DFT results

formula & space group & case & theory & remark & result \\
\hline
tetragonal Al$_{2}$Lu$_{5}$Ru$_{4}$Sc & No. 139 & - & PET-OMAD-S (machine-learned potential) & - & compression modulus 102 GPa \\
Sc2Fe3Al & P63/mmc & Ta substituting for Sc, 1 in 12 & r2SCAN meta-GGA & - & DOS within ~0.4 eV of E$_{F}$ 0.814 states/eV per atom; spin polarization P close to the Fermi level -34.76 %; net spin magnetic moment per cell 28.45 μB; largest on-site spin moment 2.376 μB \\
monoclinic ordered GaSe$_{0.75}$S$_{0.25}$ & No. 8 & two-dimensional crystal, 1 layer & HSE06@PBE & - & calculated smallest valence-to-conduction band gap at the same k-point 3.058 eV \\
monoclinic MoReS$_{3}$Se & No. 10 & - & rev-vdW-DF2 & - & DOS within ~0.4 eV of E$_{F}$ 0.437 states/eV per atom \\
tetragonal AuLa$_{2}$Pt$_{2}$ & No. 127 & neutral La vacancy defect, 30-atom cell & r2SCAN+SOC & - & DOS within ~0.4 eV of E$_{F}$ 0.479 states/eV per atom \\
hexagonal Pt$_{3}$Si$_{2}$Sr & No. 191 & Sn at the Si position, 1 in 12 & DFT (PBEsol) & - & DOS within ~0.4 eV of E$_{F}$ 0.480 states/eV per atom \\
TiNb2Ga2 & P4/mbm & Zr substituting for Ti, 1 in 6 & r2SCAN meta-GGA & - & DOS within ~0.4 eV of E$_{F}$ 0.703 states/eV per atom \\
triclinic ordered In$_{0.5}$Al$_{0.5}$Se & No. 2 & (100) slab, 4.9 Å film & r2SCAN meta-GGA & doubtful: it includes the strain energy of another functional's geometry & surface energy 0.14 J m-2 \\
ScInN2 & Pmc21 & - & DFT (PBEsol) & - & harmonic average of the effective mass of holes over crystal directions 1.590 mₑ; shear modulus (VRH average) 43.76 GPa; Young's modulus (Voigt–Reuss–Hill average) 118.8 GPa; Hill-averaged Poisson ratio 0.358; longitudinal sound speed in the polycrystalline material 6.113 km s⁻¹ \\
Zr3Ga5 & Cmcm & Na substituting for Zr (9-fold site), 1 in 12 & r2SCAN+SOC & - & DOS within ~0.4 eV of E$_{F}$ 0.377 states/eV per atom \\
hexagonal La$_{3}$NiPt$_{2}$Sn$_{3}$ & No. 189 & - & PET-OMat-S (machine-learned potential) & without LO-TO splitting & highest phonon wavenumber at q = 0 (without LO–TO splitting) 179 cm⁻¹ \\
hexagonal ordered AlP$_{0.5}$As$_{0.5}$ & No. 187 & Si at the As position, 1 in 9 & HSE06 hybrid DFT & - & substitutional energy 1.72 eV \\
orthorhombic KNa$_{2}$P & No. 59 & neutral interstitial P, 32-atom cell, from the pure elements & HSE06 hybrid DFT & doubtful: it includes the strain energy of another functional's geometry & formation energy 0.40 eV \\
tetragonal ordered HgS$_{0.5}$Se$_{0.5}$ & No. 122 & (110) slab, 10.6 Å film & HSE06 hybrid DFT & - & electron affinity χ 4.77 eV \\
Ag$_{3}$MgZn$_{3}$ & - & film with its surfaces parallel to the (0001) planes, about 9 Å thick (on the ordered crystal's own axes) & vdW-DF & - & DOS within ~0.2 eV of E$_{F}$ 0.394 states/eV per atom \\
Cu$_{5}$GePd$_{6}$ & - & film with its surfaces parallel to the (010) planes, about 13 Å thick (on the ordered crystal's own axes), with Pt for the outermost Cu & DFT (PBEsol) & - & avg. NN distance r$_{NN}$ 2.546 Å; thickness d from the bottommost to the topmost atom 11.09 Å; shortest interatomic distance between a substituted site and the remainder of the film 2.580 Å \\
TiMnRhGe & F-43m & - & BEEF-vdW & doubtful: the gap is so narrow that the bands may be inverted & harmonic average of the effective mass of holes over crystal directions 0.243 mₑ \\
orthorhombic Al$_{6}$Fe$_{5}$Mn & No. 65 & (010) slab, 12.1 Å film & r2SCAN meta-GGA & - & magnetic moment 1.14 μB/atom \\
PdSe6I2 & P-1 & sheet, 4 layers & HSE06+D3 & - & E$_{vac}$ − E$_{VBM}$ 6.17 eV \\
orthorhombic ScZr$_{7}$ & No. 71 & neutral O interstitial defect, 24-atom cell & SOGGA & - & DOS within ~0.4 eV of E$_{F}$ 1.008 states/eV per atom \\
Sc2Fe3Cu & P63/mmc & - & DFT (PBEsol) & - & heat of formation -0.22 eV per atom \\
monoclinic ordered Mg$_{0.5}$Cd$_{0.5}$Te & No. 12 & (010) slab, 4.2 Å film & r2SCAN meta-GGA & - & surface energy 0.29 J m-2 \\
InGa3Al4As8 & Pm & neutral As vacancy (site 7 of 8), 64-atom cell, from the pure elements & HSE06 hybrid DFT & doubtful: it includes the strain energy of another functional's geometry & formation energy 3.66 eV \\
Au5Ag6In3 & P3m1 & Sn substituting for In (site 3 of 3), 16.7% Sn & HSE06 hybrid DFT & - & DOS within ~0.4 eV of E$_{F}$ 0.234 states/eV per atom \\